Simulation summary

Formula  System  Method  Remark  Ti 2p3/2 XPS peak position on a Fermi-referenced binding-energy scale calibrated with one measured line [eV]
bare TiN (100) substrate  surface Ti atom (bonded to 5 N, and to Cl of the adsorbate; 0.1 Å above the adsorbate-free surface's top heavy atom; one of 2 alike) beside reacted Cl2 (split into 2 × Cl (on Ti)), surface concentration Γ = 0.86 nm⁻²  PBEsol ΔSCF on r2SCAN+rVV10 geometries  its lab check passed, but had no case like this; its calibration, in a metal, may not carry over; other products may be lower  455.27
bare C54-phase TiSi₂(001)  surface Ti atom (bonded to 7 Si, and to N of the adsorbate; level with the adsorbate-free surface's top heavy atom) beside intact adsorbed aniline, surface concentration Γ = 0.64 nm⁻²  RPBE ΔSCF on r2SCAN+rVV10 geometries  its lab check passed, but had no case like this; the thin slab distorts; the surface is metastable, as it has a lower form; its calibration, in a metal, may not carry over; a bond of the surface opens  453.91